Simulation summary

P on Si's site with added H near the interface of nitrided SiO2 on 4H-SiC(11-20), 2.2 Å deep in the 4H-SiC, measured from interface 1; DFT-r2SCAN (remark: one site in one model; its depth differs with its charge; not checked against measurements); detachment energy of hydrogen as a free atom, with the charge state staying at +1 0.85 eV; H binding energy E_B w.r.t. the free atom in the p-type limit (E_F at the VBM of 4H-SiC, positive means bound) 2.94 eV; binding energy relative to an isolated H atom with the Fermi level at midgap of 4H-SiC (positive = bound) 1.64 eV; energy released on binding a free H atom with the Fermi level at the bottom of the 4H-SiC conduction band 2.00 eV
Si on Ga's site with added H near the interface of Al2O3 on GaN(0001), 0.9 Å inside GaN from interface 1, Al₂O₃/GaN on the (0001) Ga face; DFT-r2SCAN (remark: one site in one model; the passivant doesn't stay bonded at the defect; not checked against measurements); detachment energy of hydrogen as a free atom, with the charge state staying at +1 -0.13 eV; hydrogen binding energy referenced to the free atom (Fermi energy at the GaN valence-band maximum, positive if favourable) 3.38 eV; binding energy with respect to free atomic hydrogen for a mid-gap Fermi level in GaN (positive means favourable) 2.20 eV
W on Ga's site with added H near the interface of amorphous SiO2 on amorphous InGaZnO4, 0.3 Å into the amorphous InGaZnO4 from interface 1; DFT-HSE06 (remark: one site in one model; the passivant doesn't stay bonded at the defect; includes a wider rearrangement of the stack; not checked against measurements); detachment energy of hydrogen as a free atom, with the charge state staying at +1 2.23 eV